- bare (101) surface of anatase TiO2, Ti atom (bonded to 4 Cl, and to 2 O of the surface) of intact adsorbed TiCl4, coverage 0.86 per nm²: HSE06 ΔSCF on r²SCAN+rVV10 geometries (remark: not checked against measurements; less sure for a transition metal in a compound) Ti 2p3/2 chemical shift referenced to the titanium atom bonded to 4 Cl in the free TiCl4 molecule -1.41 eV
- clean C54 TiSi2(001) surface, surface Ti atom (bonded to H and 8 Si, and to C and Zn of the adsorbate; 0.1 Å above the adsorbate-free surface's top heavy atom; one of 2 alike) beside intact adsorbed ZnMe2, coverage 0.64 per nm²: PBEsol ΔSCF on r²SCAN+rVV10 geometries (remark: its lab check passed, but had no case like this; the thin slab distorts; the surface is metastable, as it has a lower form) Ti 2p3/2 core-level shift with respect to the substrate line 0.68 eV